Crystal & Symmetry & Theory & Result \\
\hline
ordered LaMg$_{0.25}$Zn$_{0.75}$ & Pmmm & DFT (r2SCAN) & mean La Bader volume 27.5 Å^3; mean Mg Bader volume 23.7 Å^3; mean Zn Bader volume 28.9 Å^3 \\
TiMoAuAl & Pmmm & DFT (r2SCAN) & mean Ti Bader volume 9.8 Å^3; mean Mo Bader volume 19.1 Å^3; mean Au Bader volume 24.2 Å^3; mean Al Bader volume 9.2 Å^3 \\
Ca2MgSb2 & Cmc21 & r2SCAN+rVV10 & mean Ca Bader volume 15.7 Å^3; mean Mg Bader volume 7.5 Å^3; mean Sb Bader volume 54.6 Å^3 \\
Ti$_{4}$CrCo$_{3}$ & P4/mmm & DFT (r2SCAN) & mean Ti Bader volume 10.2 Å^3; mean Cr Bader volume 17.0 Å^3; mean Co Bader volume 16.9 Å^3 \\
IrPdZn$_{4}$ & C2/m & DFT (r2SCAN) & mean Ir Bader volume 19.1 Å^3; mean Pd Bader volume 17.3 Å^3; mean Zn Bader volume 11.7 Å^3 \\
Sc$_{2}$Mo$_{4}$Cu$_{3}$C$_{3}$ & C2/c & DFT (r2SCAN) & mean Sc Bader volume 10.8 Å^3; mean Mo Bader volume 14.3 Å^3; mean Cu Bader volume 16.7 Å^3; mean C Bader volume 10.6 Å^3 \\
Ca$_{3}$Mg$_{2}$Ag$_{7}$ & R$\bar{3}$m & DFT (r2SCAN) & mean Ca Bader volume 15.8 Å^3; mean Mg Bader volume 8.2 Å^3; mean Ag Bader volume 28.2 Å^3 \\
LaCo$_{2}$As$_{2}$ & P4/nmm & DFT (r2SCAN) & mean La Bader volume 19.9 Å^3; mean Co Bader volume 13.0 Å^3; mean As Bader volume 18.8 Å^3 \\
Ni15PtAl4 & P4/mmm & DFT (r2SCAN) & mean Ni Bader volume 12.4 Å^3; mean Pt Bader volume 16.2 Å^3; mean Al Bader volume 5.0 Å^3 \\
La$_{2}$Mg$_{4}$RhPd & Amm2 & DFT (r2SCAN) & mean La Bader volume 26.6 Å^3; mean Mg Bader volume 12.5 Å^3; mean Rh Bader volume 42.9 Å^3; mean Pd Bader volume 40.9 Å^3 \\
ordered SnAs$_{0.2}$P$_{0.8}$ & Immm & DFT (r2SCAN) & mean Sn Bader volume 20.0 Å^3; mean As Bader volume 24.6 Å^3; mean P Bader volume 23.5 Å^3 \\
CsK$_{2}$LiH$_{4}$ & Cmcm & DFT (r2SCAN) & mean Cs Bader volume 41.3 Å^3; mean K Bader volume 23.5 Å^3; mean Li Bader volume 4.3 Å^3; mean H Bader volume 20.1 Å^3 \\